Simulation summary

crystal, symmetry, case, functional, remark, volume per atom [Å³ per atom]
wolframite-type nickel(II) molybdate, -, +2.4% [100] uniaxial strain, r²SCAN, not the ground state, 11
Sr2PtCuAs2, P-6m2, -, WC, -, 23